Computed values

DFT-r2SCAN predicts that the (10-12) surface of ZnTi4N3 in P63/mmc has a surface energy per unit area of 1.97 J m⁻².